Simulation summary

compound	case	functional	remark	result
isolated neutral Sr–Lu atom pair	lowest-energy electronic solution found, vs. two non-interacting atoms	scalar-relativistic ωB97M-V	not checked against measurements	interaction energy (0.35 Å apart) 9166.0 eV; interaction energy (0.4 Å apart) 6265.9 eV; interaction energy (0.45 Å apart) 4419.0 eV; interaction energy (0.5 Å apart) 3168.2 eV; interaction energy (0.6 Å apart) 1655.6 eV; interaction energy (0.7 Å apart) 931.3 eV
isolated neutral Ag–Sb atom pair	lowest-energy electronic solution found, vs. two non-interacting atoms	scalar-relativistic r2SCAN	not checked against measurements	interaction energy (2.4 Å apart) -1.586 eV
isolated neutral Y–Bi atom pair	lowest-energy electronic solution found, vs. two non-interacting atoms	scalar-relativistic r2SCAN	not checked against measurements; lacks spin-orbit coupling, which matters here	interaction energy (1.8 Å apart) 13.61 eV; interaction energy (2 Å apart) 5.044 eV; interaction energy (2.2 Å apart) 0.696 eV; interaction energy (2.4 Å apart) -1.312 eV; interaction energy (2.6 Å apart) -1.989 eV
isolated neutral Fe–Tc atom pair	lowest-energy electronic solution found, vs. two non-interacting atoms	scalar-relativistic r2SCAN	not checked against measurements	interaction energy (0.25 Å apart) 11324.3 eV; interaction energy (0.3 Å apart) 7317.9 eV; interaction energy (0.35 Å apart) 4895.5 eV; interaction energy (0.4 Å apart) 3410.5 eV; interaction energy (0.45 Å apart) 2434.2 eV; interaction energy (0.5 Å apart) 1780.3 eV
an isolated pair of neutral S and Xe atoms	lowest electronic state found, relative to the separate atoms	scalar-relativistic r2SCAN	not checked against measurements	interaction energy (0.25 Å apart) 9001.3 eV; interaction energy (0.3 Å apart) 6001.2 eV; interaction energy (0.35 Å apart) 4066.5 eV; interaction energy (0.4 Å apart) 2853.5 eV; interaction energy (0.45 Å apart) 2075.7 eV; interaction energy (0.5 Å apart) 1559.7 eV
isolated neutral Mg–Mn atom pair	lowest-energy electronic solution found, vs. two non-interacting atoms	scalar-relativistic ωB97M-V	not checked against measurements	interaction energy (1 Å apart) 62.25 eV; interaction energy (1.1 Å apart) 40.40 eV; interaction energy (1.2 Å apart) 26.96 eV; interaction energy (1.3 Å apart) 18.63 eV; interaction energy (1.4 Å apart) 13.26 eV; interaction energy (1.5 Å apart) 9.787 eV
isolated neutral Sb–Ir atom pair	lowest-energy electronic solution found, vs. two non-interacting atoms	scalar-relativistic Hartree-Fock	not checked against measurements	interaction energy (0.9 Å apart) 499.2 eV; interaction energy (1 Å apart) 318.4 eV
isolated neutral Li–Sc atom pair	lowest-energy electronic solution found, vs. two non-interacting atoms	scalar-relativistic CCSD(T)	not checked against measurements	interaction energy (0.07 Å apart) 8113.0 eV; interaction energy (0.1 Å apart) 4819.7 eV; interaction energy (0.125 Å apart) 3405.5 eV; interaction energy (0.15 Å apart) 2535.6 eV; interaction energy (0.2 Å apart) 1548.7 eV; interaction energy (0.25 Å apart) 1011.1 eV
isolated neutral Tc–Pt atom pair	lowest-energy electronic solution found, vs. two non-interacting atoms	scalar-relativistic MP2	not checked against measurements	interaction energy (0.4 Å apart) 7642.9 eV
an isolated pair of neutral S and Zr atoms	lowest electronic state found, relative to the separate atoms	scalar-relativistic PBE0	not checked against measurements	interaction energy (0.5 Å apart) 1211.2 eV; interaction energy (0.6 Å apart) 690.1 eV; interaction energy (0.7 Å apart) 427.9 eV; interaction energy (0.8 Å apart) 277.1 eV; interaction energy (0.9 Å apart) 180.2 eV; interaction energy (1 Å apart) 116.0 eV
an isolated pair of neutral Al and Tl atoms	lowest electronic state found, relative to the separate atoms	scalar-relativistic ωB97M-V	not checked against measurements	interaction energy (0.25 Å apart) 9877.7 eV; interaction energy (0.3 Å apart) 6345.0 eV; interaction energy (0.35 Å apart) 4282.5 eV; interaction energy (0.4 Å apart) 2993.9 eV; interaction energy (0.45 Å apart) 2138.0 eV; interaction energy (0.5 Å apart) 1554.1 eV
isolated neutral Ne–Ba atom pair	lowest-energy electronic solution found, vs. two non-interacting atoms	scalar-relativistic r2SCAN	not checked against measurements	interaction energy (0.6 Å apart) 622.0 eV; interaction energy (0.7 Å apart) 384.8 eV; interaction energy (0.8 Å apart) 236.0 eV; interaction energy (0.9 Å apart) 145.9 eV; interaction energy (1 Å apart) 92.55 eV; interaction energy (1.1 Å apart) 60.80 eV
isolated neutral Zn–Ga atom pair	lowest-energy electronic solution found, vs. two non-interacting atoms	scalar-relativistic LDA	not checked against measurements	interaction energy (2 Å apart) 0.219 eV; interaction energy (2.2 Å apart) -0.488 eV; interaction energy (2.4 Å apart) -0.715 eV
isolated neutral P–Mo atom pair	lowest-energy electronic solution found, vs. two non-interacting atoms	scalar-relativistic Hartree-Fock	not checked against measurements	interaction energy (0.2 Å apart) 11406.6 eV; interaction energy (0.25 Å apart) 6984.3 eV; interaction energy (0.3 Å apart) 4574.9 eV; interaction energy (0.35 Å apart) 3179.3 eV; interaction energy (0.4 Å apart) 2289.8 eV; interaction energy (0.45 Å apart) 1639.3 eV
an isolated pair of neutral V and Tl atoms	lowest electronic state found, relative to the separate atoms	scalar-relativistic LDA	not checked against measurements	interaction energy (0.7 Å apart) 755.9 eV; interaction energy (0.8 Å apart) 447.4 eV; interaction energy (0.9 Å apart) 276.8 eV
an isolated pair of neutral Si and Cu atoms	lowest electronic state found, relative to the separate atoms	scalar-relativistic CCSD(T)	not checked against measurements	interaction energy (0.2 Å apart) 7744.7 eV; interaction energy (0.25 Å apart) 4890.1 eV; interaction energy (0.3 Å apart) 3192.0 eV; interaction energy (0.35 Å apart) 2163.2 eV; interaction energy (0.4 Å apart) 1504.5 eV; interaction energy (0.45 Å apart) 1075.3 eV
isolated neutral Co–In atom pair	lowest-energy electronic solution found, vs. two non-interacting atoms	scalar-relativistic CCSD(T)	not checked against measurements	interaction energy (0.8 Å apart) 373.1 eV; interaction energy (0.9 Å apart) 237.4 eV; interaction energy (1 Å apart) 153.0 eV; interaction energy (1.1 Å apart) 98.99 eV; interaction energy (1.3 Å apart) 41.56 eV; interaction energy (1.5 Å apart) 17.16 eV
an isolated pair of neutral S and Hf atoms	lowest electronic state found, relative to the separate atoms	scalar-relativistic Hartree-Fock	not checked against measurements	interaction energy (0.25 Å apart) 10670.2 eV; interaction energy (0.3 Å apart) 6780.3 eV; interaction energy (0.35 Å apart) 4530.7 eV; interaction energy (0.4 Å apart) 3143.1 eV; interaction energy (0.45 Å apart) 2227.3 eV; interaction energy (0.5 Å apart) 1597.7 eV
isolated neutral V–Kr atom pair	lowest-energy electronic solution found, vs. two non-interacting atoms	scalar-relativistic LDA	not checked against measurements	interaction energy (0.25 Å apart) 8755.5 eV; interaction energy (0.3 Å apart) 5738.0 eV; interaction energy (0.35 Å apart) 3977.3 eV; interaction energy (0.4 Å apart) 2714.5 eV; interaction energy (0.45 Å apart) 1907.5 eV; interaction energy (0.5 Å apart) 1386.2 eV
an isolated pair of neutral Sc and Kr atoms	lowest electronic state found, relative to the separate atoms	scalar-relativistic Hartree-Fock	not checked against measurements	interaction energy (0.6 Å apart) 769.7 eV; interaction energy (0.7 Å apart) 483.6 eV; interaction energy (0.8 Å apart) 317.6 eV; interaction energy (0.9 Å apart) 210.1 eV; interaction energy (1 Å apart) 139.4 eV; interaction energy (1.1 Å apart) 96.36 eV
an isolated pair of neutral B and Te atoms	lowest electronic state found, relative to the separate atoms	scalar-relativistic LDA	not checked against measurements	interaction energy (1 Å apart) 50.58 eV; interaction energy (1.1 Å apart) 31.92 eV; interaction energy (1.2 Å apart) 18.99 eV; interaction energy (1.3 Å apart) 10.03 eV; interaction energy (1.4 Å apart) 3.966 eV; interaction energy (1.5 Å apart) -0.017 eV
isolated neutral Be–Rb atom pair	lowest-energy electronic solution found, vs. two non-interacting atoms	scalar-relativistic MP2	not checked against measurements	interaction energy (0.8 Å apart) 94.95 eV; interaction energy (0.9 Å apart) 64.74 eV; interaction energy (1 Å apart) 44.32 eV; interaction energy (1.1 Å apart) 30.53 eV; interaction energy (1.2 Å apart) 21.34 eV; interaction energy (1.3 Å apart) 15.23 eV
isolated neutral Li–Kr atom pair	lowest-energy electronic solution found, vs. two non-interacting atoms	scalar-relativistic LDA	not checked against measurements	interaction energy (2.4 Å apart) 0.102 eV; interaction energy (2.6 Å apart) 0.033 eV; interaction energy (2.8 Å apart) -0.001 eV; interaction energy (3 Å apart) -0.020 eV; interaction energy (3.25 Å apart) -0.034 eV
isolated neutral Ne–In atom pair	lowest-energy electronic solution found, vs. two non-interacting atoms	scalar-relativistic PBE0	not checked against measurements	interaction energy (0.5 Å apart) 972.1 eV; interaction energy (0.6 Å apart) 548.9 eV; interaction energy (0.7 Å apart) 328.7 eV; interaction energy (0.8 Å apart) 207.3 eV; interaction energy (0.9 Å apart) 135.3 eV; interaction energy (1 Å apart) 88.10 eV